Computed values

| Formula | Symmetry | Case | Method | Energy of substitution [eV] |
|---|---|---|---|---|
| monoclinic In₅AlP₄As₂ | Pm, monoclinic | substitutional Hg on the Al site, 1-in-4 replacement | MACE-MPA-0 (machine-learned potential) | 1.45 |